First-principles data

## Rb2Mg2AsBi (P4mm)
DFT (PBEsol) results
remark: without LO-TO splitting
maximum zone-center phonon frequency (no LO-TO splitting): 262 cm^-1

## Ca1 Mg5 N4 (C2)
r2SCAN+D4 results
harmonic average of the effective mass of holes over crystal directions: 0.541 m_0
maximum zone-centre phonon frequency ω_max of the modelled cell: 590.0 cm^-1
formation energy referenced to the R-3c phases of Ca3N2 and Mg3N2: 27.59 meV/atom